Relaxed structures from a DFT study of the reaction Al-N-H* + Si2Cl6 → Al-N-Si(SiCl3)Cl2* + HCl (next cycle's ligand exchange; following N-H* + AlMe3 → N-AlMe2* + CH4 and then N-AlMe2* + NH3 → N-AlMe(NH2)* + CH4 and then N-AlMe(NH2)* + NH3 → N-Al(NH2)2* + CH4; the grafted Al is bonded to one N and two NH2 of the surface; SiCl3 = trichlorosilyl) on β-Si3N4(0001) with 6.0 NH2 and 6.0 NH per nm²

They can include metastable forms, forms that only their symmetry keeps from distorting, and reference structures, such as a clean host or a free molecule. Many lattices were held, and may come from another functional. Learned potentials proposed many of the starting structures, and made any amorphous part.

A slab (1 Al, 5 Cl, 47 H, 71 N and 47 Si atoms), relaxed in r2SCAN+rVV10 with the first 60 atoms held:
171
Lattice="13.1581 0 0 -6.5791 11.3953 0 0 0 27.5" pbc="T T F"
H 10.907 0.976 6
H 6.859 1.361 6
H 1.971 1.461 6
H 4.328 4.775 6
H 0.28 5.159 6
H 8.55 5.26 6
H -2.251 8.573 6
H 6.859 8.958 6
H 1.971 9.058 6
H 4.546 1.866 6.36
H -0.657 2.727 6.36
H 9.268 3.005 6.359
H -2.033 5.664 6.36
H 5.922 6.525 6.36
H 2.69 6.803 6.359
H 4.546 9.463 6.36
H -0.657 10.323 6.36
H -3.89 10.602 6.359
N 8.772 0 7.197
Si 10.487 0.212 7.197
Si 7.731 1.378 7.197
Si 1.52 2.207 7.197
N -0.203 2.392 7.197
N 4.609 2.426 7.197
N 8.752 2.779 7.197
N 2.193 3.798 7.197
Si 3.908 4.011 7.197
Si 1.152 5.177 7.197
Si 8.099 6.006 7.197
N -1.97 6.225 7.197
N 6.376 6.19 7.197
N 2.173 6.577 7.197
N -4.386 7.597 7.197
Si -2.672 7.809 7.197
Si 7.731 8.975 7.197
Si 1.52 9.804 7.197
N -0.203 9.989 7.197
N 4.609 10.023 7.197
N -4.406 10.375 7.197
N 4.386 0 8.649
N 10.985 1.02 8.649
N 1.97 1.372 8.649
N 6.782 1.406 8.649
Si 5.059 1.591 8.649
Si -1.152 2.42 8.649
Si 9.251 3.586 8.649
N -2.193 3.798 8.649
N 4.406 4.818 8.649
N 0.203 5.205 8.649
N 8.549 5.171 8.649
Si -1.52 5.39 8.649
Si 5.427 6.218 8.649
Si 2.672 7.384 8.649
N 4.386 7.597 8.649
N -2.173 8.617 8.649
N 1.97 8.969 8.649
N 6.782 9.003 8.649
Si 5.059 9.188 8.649
Si -1.152 10.017 8.649
Si -3.908 11.183 8.649
N 8.774 0.002 10.121
Si 10.496 0.203 10.095
Si 7.74 1.392 10.098
Si 1.508 2.206 10.102
N -0.215 2.401 10.089
N 4.611 2.405 10.092
N 8.755 2.799 10.094
N 2.192 3.797 10.125
Si 3.913 3.997 10.107
Si 1.159 5.186 10.102
Si 8.086 6.013 10.1
N -1.96 6.213 10.096
N 6.36 6.194 10.098
N 2.183 6.589 10.096
N -4.386 7.603 10.134
Si -2.664 7.798 10.104
Si 7.732 8.989 10.099
Si 1.51 9.809 10.091
N -0.216 9.977 10.099
N 4.612 10.011 10.1
N -4.402 10.388 10.098
N 10.992 1.02 11.53
N 6.791 1.403 11.543
Si 5.071 1.556 11.539
Si -1.159 2.419 11.549
Si 2.678 7.398 11.548
N 1.979 8.979 11.54
N 6.779 9.01 11.548
N 1.956 1.369 11.554
Si 9.244 3.616 11.55
N 4.407 4.794 11.564
N 0.223 5.238 11.563
N 8.541 5.194 11.555
Si -1.5 5.394 11.563
Si 5.409 6.202 11.555
N -2.166 8.588 11.568
Si 5.053 9.217 11.59
Si -1.147 9.983 11.571
Si -3.918 11.189 11.565
N -2.192 3.807 11.65
N 4.388 7.604 11.657
N -2.191 11.362 11.655
N -0.139 2.441 12.923
N 4.566 2.399 12.914
N 8.717 2.763 12.931
N 6.421 6.218 12.929
Si 10.501 0.24 12.996
Si 7.712 1.383 13.009
Si 1.556 2.22 13.015
Si 3.931 3.97 13.038
Si 1.167 5.165 13.02
Si 8.106 6 13.028
N -2.02 6.251 12.952
N 2.188 6.544 12.954
Si -2.689 7.821 13.032
Si 7.707 8.942 12.988
Si 1.593 9.848 12.974
N -0.116 9.985 12.957
N 4.565 10.057 12.991
N -4.442 10.32 12.956
N 8.788 0.039 13.148
N 2.213 3.81 13.142
N 8.757 7.594 13.196
H 4.16 1.776 13.611
H 9.495 2.696 13.588
H -0.445 3.166 13.576
H -2.429 5.61 13.632
H 2.939 6.562 13.646
H -3.677 10.259 13.632
H -0.443 10.694 13.62
H 5.905 6.49 13.76
N 10.889 1.243 14.345
N 6.734 1.263 14.423
N 2.129 1.419 14.425
N 0.171 5.076 14.427
N 8.645 5.179 14.444
N -2.264 8.744 14.425
N 2.246 9.035 14.417
N 6.65 9 14.44
H 11.789 1.677 14.478
N 4.515 4.53 14.542
H 1.884 8.084 14.487
H 1.832 0.481 14.643
H 6.023 1.959 14.599
H 8.357 4.222 14.588
H 5.523 4.431 14.609
H -0.502 5.814 14.588
H -1.29 8.974 14.563
Al 4.455 9.084 14.586
H 4.293 5.48 14.845
H 6.721 9.939 14.833
H 10.259 1.324 15.128
H 2.24 1.993 15.249
H 7.045 8.393 15.157
H 1.935 9.556 15.238
H 7.227 1.006 15.269
H 0.659 4.82 15.276
H 8.648 5.712 15.303
N 4.366 7.365 15.26
H -2.707 8.463 15.29
H 4.802 11.188 15.638
H 5.158 7.123 15.851
H 3.562 7.236 15.869
N 4.582 10.265 16.029
Si 3.904 10.458 17.526
Cl 2.014 11.373 17.481
Cl -0.939 2.125 17.607
Cl 3.619 8.686 18.517
Si 11.812 0.491 18.794
Cl -6.144 10.98 19.228
Cl 10.977 1.151 20.529
